DFT results

a-SiO2 (4.1 Si-CH3/nm²), reaction Ru(tmm)(CO)3 → RuC7H6O3(CH3)* (in which the surface's Si-C bond parts, with what it took from the surface in brackets; Ru(tmm)(CO)3 = tricarbonyl(trimethylenemethane)ruthenium), cell footprint 1.45 nm², gas pressure set to 10 Pa by transition-state theory on r2SCAN+rVV10 (remark: this method missed its lab check on sticking probabilities; may include the release of crowding strain; one patch of a glass that a learned potential made; the saddle may be that of another motion; the slab may have a lower form; with estimated vibrations) -> log10 of the pre-exponential factor for the reaction from the adsorbed state in s⁻¹ at 250 °C 14.8, decadic logarithm of the rate coefficient in s⁻¹ for reaction out of the adsorbed state at 250 °C -19.0